Q: What does r2SCAN+U give for triclinic La$_4$Co$_3$MnO$_{12}$ (space group P$\bar{1}$, no. 2)?
A: The effective valence band density of states (300 K) is 1.4e+19 cm^-3, the energy separation to the next valence band of the same spin is 0.01 eV and the energy spacing ΔE between the α- and β-spin valence-band tops is 0.33 eV.

Q: What does r2SCAN give for trigonal GaAmTeO$_6$ (space group P$\bar{3}$1c, no. 163)?
A: The effective valence band density of states (300 K) is 9.2e+20 cm^-3, the energy separation to the next valence band of the same spin is 0.00 eV and the energy spacing ΔE between the α- and β-spin valence-band tops is 2.13 eV.